| formula | system | functional | min. d(F–Ni), adsorbate F to surface Ni [Å] |
|---|---|---|---|
| MoF6/Ni(111), clean surface | non-dissociative adsorption, θ = 1.20 nm⁻² | rev-vdW-DF2 | 2.06 |